DFT results

| Crystal | Space group | Functional | Calculated band gap [eV] |
|---|---|---|---|
| NaIrS2 | R-3m | r²SCAN+rVV10 | 1.34 |